Computed values

Compound & Symmetry & System & Functional & Remark & Result \\
\hline
BiInNiCo & No. 31 & - & LAK & doubtful: it includes the strain energy of another functional's geometry & formation energy per atom 0.4 eV atom⁻¹ \\
SnZrS2TeSe & No. 7 & (2+2) SL & rVV10 & doubtful: it includes the strain energy of another functional's geometry & formation energy per atom -0.8 eV atom⁻¹ \\
Ga6N3P2As & No. 6 & - & r2SCAN & - & volume per atom 16 Å^3/atom \\
Ga2Pt4VZr & No. 187 & (1+1) SL & HSE06 & doubtful: it includes the strain energy of another functional's geometry & formation energy per atom -0.9 eV atom⁻¹ \\
CuNiPtFe & No. 119 & - & LDA & - & volume per atom 12 Å^3/atom \\
Ti2Si & No. 140 & - & HSE03 & - & volume per atom 15 Å^3/atom \\
Ga3In3As2Sb4 & No. 21 & (1+1) SL & MACE-MPA-0 (machine-learned potential) & - & volume per atom 25 Å^3/atom \\
Sr3Ca3Sn2O & P3m1 & 1 + 1 superlattice & SOGGA & - & formation energy per atom -1.0 eV atom⁻¹ \\